formula	symmetry	functional	result
PbGa2Br4	Cmmm	r²SCAN+rVV10	a-axis hole mass mh,a 0.28 m0; mh* along c 0.29 m0; hole mass along the b-axis 0.30 m0
Y2RuIr3Si4	No. 115	r2SCAN	bare intraband plasma frequency ħω_p 4.20 eV; smallest principal Drude plasma energy ħω_p 2.18 eV; first (lowest) plasmon energy 19.92 eV; solar energy absorption of an opaque layer 44 %; luminous transmittance T_lum for a 10 nm thin film 30 %; hyperbolic bandwidth 0.00 eV
BaPdIn4	No. 63	r2SCAN	small-sphere absorption in water over the 400–700 nm range 20 μm²/μm³; small-sphere absorption in water over the 700–1350 nm range 3.4 μm²/μm³
Mg6ZnBi	No. 38	r2SCAN	E_form -0.01 eV/atom
BaMg3Cu	No. 221	r2SCAN	G 23.6 GPa; Young's modulus (Y) 57.3 GPa; transverse contraction ratio 0.21; D_calc 3.37 g cm⁻³; K 33.1 GPa; universal anisotropic index 1.3
CsAuTl	No. 14	r2SCAN	density of states at the Fermi energy including spin-orbit interaction 0.46 per eV per atom
ThPt2B2C	No. 139	r2SCAN	orbital-resolved DOS at EF for Th 6d (eV⁻¹ per Th atom) 0.68; orbital-resolved DOS at EF for Th 5f (eV⁻¹ per Th atom) 0.37; orbital-resolved DOS at EF for Pt 5d (eV⁻¹ per Pt atom) 0.30; orbital-resolved DOS at EF for B 2p (eV⁻¹ per B atom) 0.23; orbital-resolved DOS at EF for C 2p (eV⁻¹ per C atom) 0.12
Sr2AuZn3Sn4	P-4m2	r2SCAN	5p-projected electron count per Sn site in the occupied bands 3.6; band center ε_5p − EF of occupied Sn states -2.76 eV
Ba2UN3	Cmme	r²SCAN shifted to the HSE06 gap	computed onset energy in excess of the band gap Eg 0.49 eV; absorption threshold for vertical transitions at α = 10 μm⁻¹ 1.33 eV; direct contribution to the absorption coefficient at 589 nm 24 per μm; ideal solar cell efficiency for a 0.5 μm thick absorber with direct absorption only 14.3 %
BaPdSb3	No. 63	r²SCAN+rVV10	plasma frequency 4.37 eV; rms electron group velocity at EF 7.36 ×10⁵ m/s; ρλ 20.3 ×10⁻¹⁶ Ω m²; minimum plasma frequency 1.78 eV; max. plasma freq. 5.44 eV; ρ0λ along the best axis 13.3 ×10⁻¹⁶ Ω m²
MnNiRuGe	No. 216	r2SCAN	interband part of Im ε(ω) at a photon energy of 3 eV 15; interband part of Im ε(ω) at a photon energy of 5 eV 9.6
Sc2TiMnSi2	No. 115	r2SCAN	colour parameter L* 75; a* value -1; b* 2; C*ab 2
Mn2HfTe4	No. 12	HSE06	computed bandgap 0.33 eV
Sc4TeSe3	No. 47	r2SCAN	real permittivity ε′ at 633 nm -3.2; dielectric loss factor ε″ at 633 nm wavelength 3.5
LaCe2PbSn6	Cmmm	r2SCAN	density of states at the Fermi energy including spin-orbit interaction 0.53 per eV per atom
YFeCuSi2	No. 119	r2SCAN	volume per atom 15.6 Å³/atom
Sr6Bi2P	No. 14	r²SCAN+rVV10 shifted to the HSE06 gap	589 nm refractive index along an indicatrix axis inclined at 3° to a 3.09; real part of the refractive index for E ∥ b at 589 nm 3.41; refractive index at 589 nm approximately along c* 3.45
CaZn10In	No. 47	r2SCAN	N(EF) 0.30 per eV per atom
C9H11N3O2S	P-1	r²SCAN+rVV10	CBM effective mass 4.70 m0
CsSrRhO3	No. 12	r2SCAN	mean Bader basin volume V_Bader of Cs 32.1 Å^3; mean Bader basin volume V_Bader of Sr 16.6 Å^3; mean Bader basin volume V_Bader of Rh 16.8 Å^3; mean Bader basin volume V_Bader of O 14.3 Å^3
MnNi2Cu	I-4m2	r2SCAN	orbital-resolved DOS at EF for Mn 3d (eV⁻¹ per Mn atom) 0.35; orbital-resolved DOS at EF for Ni 3d (eV⁻¹ per Ni atom) 1.19; orbital-resolved DOS at EF for Cu 3d (eV⁻¹ per Cu atom) 0.15
Zr6Co5Ni	No. 71	r2SCAN	average net Bader charge per Zr atom 1.34 e; average net Bader charge per Co atom -1.34 e; average net Bader charge per Ni atom -1.38 e
BaPt3Ga4	No. 123	r2SCAN	interband part of Im ε(ω) at a photon energy of 3 eV 8.9; interband part of Im ε(ω) at a photon energy of 5 eV 6.3
CdIn2Cl2F2	No. 12	r²SCAN+rVV10	electron effective mass me* at 2° to [10−1] 0.36 m0; b-axis electron effective mass 0.44 m0; effective electron mass at 26° to the ab-plane normal 0.47 m0